Calculated properties

r²SCAN run on Mn2ZnGa (Pmmn) finished: bulk resistivity times mean free path along the axis where the product is largest = 26.6 ×10⁻¹⁶ Ω m²
GW (G0W0 from HSE06) run on CuAuIn2Te4 (I-4) finished: calculated minimum vertical gap between the valence and conduction bands = 0.72 eV
r²SCAN run on Sr3MgOs2O9 (P-3m1) finished: absolute value of the nuclear quadrupole coupling constant of osmium = 14.5 MHz, Os NQR frequency ν_NQR (highest line) = 7.25 MHz
r2SCAN+U run on double perovskite Ca2CrMoO6 finished: absolute value of the nuclear quadrupole coupling constant of chromium = 5.61 MHz, Cr NQR frequency ν_NQR (highest line) = 2.81 MHz, principal component of the electric field gradient at the molybdenum site = 7.84 ×10²¹ V/m², η of the EFG at Mo = 0.23, absolute value of the nuclear quadrupole coupling constant of molybdenum = 4.17 MHz, Mo NQR frequency ν_NQR (highest line) = 1.24 MHz
r2SCAN with spin–orbit coupling run on K2Cu2MnTe4 (C2/m) finished: MAE/V = 2.82 MJ/m³, E_MAE = 4.3 meV per magnetic atom
r2SCAN with spin–orbit coupling run on Co8NiSi4B2 (I-42m) finished: E_MAE = 0.039 meV per magnetic atom, magnetocrystalline anisotropy field μ₀H_A = 1.6 T
r2SCAN with HSE06 band edges run on beta-silver metavanadate (Cm), Si_V, lattice site 2a (0.87 0 0.3), host decomposition products as atomic reservoirs finished: defect formation energy at mid-gap = 1.93 eV
r²SCAN run on boron arsenide (F-43m), Vac_As-mediated N_As diffusion, zinc-blende, q=-1 (remark: In r2SCAN the search met a form with two or more host atoms on other elements' sites, 4.0 eV under the path's top; The lowest form's or the saddle's largest moves, in the smaller cell and then in HSE06, add up to over 0.8 Å, so HSE06's value is less sure; At the highest saddle the closed shell isn't the lowest electronic state; If the spin changes on the way, to 2 unpaired electrons, the barrier in r2SCAN could be as low as 6.27 eV) finished: E_mig for 3D diffusion = 6.57 eV
r2SCAN with spin–orbit coupling run on Cr2Rh3Zn (Pmmm) finished: Cr orbital moment for magnetization along the c axis = 0.017 μ_B, orbital magnetic moment of chromium with spins along the a axis = 0.011 μ_B
r²SCAN run on ZrAsO4 (Cm) finished: Zr RMS displacement per axis at 0 K = 0.034 angstrom, As RMS displacement per axis at 0 K = 0.036 angstrom, O RMS displacement per axis at 0 K = 0.062 angstrom
r2SCAN with HSE06 band edges run on tetragonal YOF (P4/nmm), interstitial F, in the growth that favours it most (remark: further charges may be stable) finished: defect formation energy at mid-gap = 0.02 eV
HSE06 with spin–orbit coupling run on CaTe2 (I4/mcm) finished: undoped thermopower at 300 K with ∇T along a = 12 uV/K
r²SCAN run on KNa2YSi6O15 (Imma), at 300 K finished: frequency below which phonons contribute 50% of κ_L in 100 nm grains = 64 cm^-1
r2SCAN+rVV10 run on Pu3SeI7 (P3m1) finished: energy above the hull (EAH) = 45 meV/atom
r2SCAN with spin–orbit coupling run on VTeI (P21/m) finished: m_orb(V) for M ∥ b = -0.017 μ_B, m_orb(Te) for M ∥ b = 0.031 μ_B, m_orb(I) for M ∥ b = 0.014 μ_B, orbital moment of V with magnetisation in the [1 0 0.23] direction = 0.001 μ_B, orbital moment of I with magnetisation in the [1 0 0.23] direction = 0.012 μ_B
r²SCAN run on BaSr3Mg2 (P4/mmm) finished: bulk resistivity times mean free path along the axis where the product is largest = 259 ×10⁻¹⁶ Ω m²